non-crystalline In–Ga–Zn oxide with [In]:[Ga]:[Zn] = 5:1:6, In atom (neighbours O at 2.05, 2.06, 2.07 and 2.10 Å; nearest metal Ga at 3.16 Å; 2.16 Å from the defect) at an O vacancy (charge +1; the missing O was bonded to 2 In and 2 Zn; nearest metals In at 2.0 Å, Zn at 2.1 Å, In at 2.2 Å, Zn at 2.6 Å and Ga at 3.6 Å) / LAK on r2SCAN geometries (remark: not checked against measurements; a learned potential made the glass; the isotropic part lacks core polarization; this form is never the stable one in HSE06) / ¹¹⁵In Fermi contact hyperfine coupling 195 MHz / smallest-magnitude eigenvalue of the In-115 hyperfine matrix 185 MHz / principal hyperfine parameter Aii of ¹¹⁵In (second largest in magnitude) 186 MHz / strongest principal hyperfine coupling to the indium-115 nucleus 213 MHz
amorphous In-Zn mixed oxide with a molar In-to-Zn ratio of 2:1, In atom (neighbours O at 2.10, 2.11, 2.21, 2.25 and 2.35 Å; nearest metal Zn at 3.09 Å; 2.03 Å from the defect) at an O vacancy holding one H (charge 0; as H on metal; the missing O was bonded to 3 In; nearest metals In at 2.0 Å, In at 2.0 Å, In at 2.7 Å, In at 3.4 Å and In at 3.5 Å) / r²SCAN (remark: not checked against measurements; a learned potential made the glass; it may ionize in a larger cell; this method's Ga and In couplings were 30 to 70% too small in two measured radicals; the isotropic part lacks core polarization; this form is never the stable one in HSE06) / ¹¹⁵In Fermi contact hyperfine coupling 708 MHz / smallest-magnitude eigenvalue of the In-115 hyperfine matrix 678 MHz / principal hyperfine parameter Aii of ¹¹⁵In (second largest in magnitude) 682 MHz / strongest principal hyperfine coupling to the indium-115 nucleus 762 MHz
underdense amorphous InGaZnO4 of density 5.53 g/cm³, In atom (neighbours O at 2.06, 2.07, 2.13, 2.20 and 2.40 Å; nearest metal Ga at 3.14 Å; 5.38 Å from the defect) at an O vacancy holding one H (charge 0; as H on metal; the missing O was bonded to 1 In, 1 Ga and 2 Zn; nearest metals Ga at 1.9 Å, Zn at 2.0 Å, In at 2.2 Å, Zn at 2.7 Å and Ga at 3.5 Å) / r²SCAN (remark: not checked against measurements; a learned potential made the glass; it may ionize in a larger cell; this method's Ga and In couplings were 30 to 70% too small in two measured radicals; the isotropic part lacks core polarization; this form is never the stable one in HSE06) / ¹¹⁵In Fermi contact hyperfine coupling 188 MHz / smallest-magnitude eigenvalue of the In-115 hyperfine matrix 186 MHz / principal hyperfine parameter Aii of ¹¹⁵In (second largest in magnitude) 186 MHz / strongest principal hyperfine coupling to the indium-115 nucleus 191 MHz
amorphous In-Ga-Zn oxide (In:Ga:Zn = 4:2:3), In atom (neighbours O at 2.07, 2.09, 2.14, 2.24 and 2.28 Å; nearest metal In at 3.23 Å; 2.23 Å from the defect) at an O vacancy holding one H (charge 0; as H on metal; the missing O was bonded to 1 In, 1 Ga and 2 Zn; nearest metals In at 1.7 Å, In at 2.2 Å, In at 2.3 Å, Zn at 2.9 Å and Ga at 3.4 Å) / r²SCAN (remark: not checked against measurements; a learned potential made the glass; this method's Ga and In couplings were 30 to 70% too small in two measured radicals; the isotropic part lacks core polarization; this form is never the stable one in HSE06) / ¹¹⁵In Fermi contact hyperfine coupling 50.1 MHz / smallest-magnitude eigenvalue of the In-115 hyperfine matrix 38.6 MHz / principal hyperfine parameter Aii of ¹¹⁵In (second largest in magnitude) 41.2 MHz / strongest principal hyperfine coupling to the indium-115 nucleus 70.5 MHz